DFT results

When a Zn atom (bonded to 4 O; to 3 O without the defect; 2.69 Å from the defect) at interstitial H (charge +1; as a hydroxyl; nearest metals Ga at 2.5 Å, Zn at 2.5 Å, Zn at 2.7 Å, Ga at 2.7 Å and Ga at 2.8 Å) in InGaZnO4 with an amorphous structure is calculated with r2SCAN meta-GGA (remark: not checked against measurements; a learned potential made the glass; includes a lasting rearrangement of the glass; without the cell's charged background, about 0.2 eV higher per unit of positive charge; with the core hole its sign may differ), the ΔEB(Zn 1s, initial state) with respect to the pristine-film Zn average is 0.37 eV and the initial-state Zn 1s core-level binding energy shift relative to the same atom in the defect-free structure is -0.43 eV.